Simulation summary

| compound | space group | method | result |
|---|---|---|---|
| TiCaNa2O4 | I-42m, tetragonal | r2SCAN meta-GGA | EFG V_zz (Na) -0.83 ×10²¹ V/m²; EFG asymmetry parameter η at the Na site 0.00; Na quadrupolar coupling constant C_Q (absolute value) 2.08 MHz; highest Na NQR frequency 1.04 MHz; EFG V_zz (Ca) 4.92 ×10²¹ V/m²; EFG asymmetry parameter η at the Ca site 0.00 |
| RaCo2As2O8 | R-3, rhombohedral | r²SCAN+U shifted to the HSE06 gap | n_∞ 1.84; ε_inf 3.40; RI at 589 nm 1.87; static electronic birefringence 0.023; birefringence value (Δn) at λ = 589 nm 0.026; V_d 39 |